DFT results

Within hybrid DFT (HSE06), an O vacancy holding one H in amorphous In-W oxide (In:W = 14:1) (remark: a learned potential made the glass; not checked against measurements; leaves out levels buried in the valence band; some of its traps are shallow in r2SCAN, and may ionise in a larger cell) is found to have a standard deviation over sites of the filled Kohn-Sham defect level (charge -1) of 0.40 eV.
Within HISS, an O vacancy in amorphous Sn-Zn oxide (Sn:Zn = 1:1) (remark: a learned potential made the glass; leaves out levels buried in the valence band; some of its traps are shallow in r2SCAN, and may ionise in a larger cell) is found to have a standard deviation over sites of the filled Kohn-Sham defect level (charge 0) of 0.57 eV.
Within DFT (r2SCAN), oxygen vacancy in amorphous In–Sn–O (In:Sn = 5:1) (remark: a learned potential made the glass; probably too shallow; leaves out levels buried in the valence band; some of its traps are shallow in r2SCAN, and may ionise in a larger cell) is found to have a standard deviation over sites of the filled Kohn-Sham defect level (charge 0) of 0.18 eV.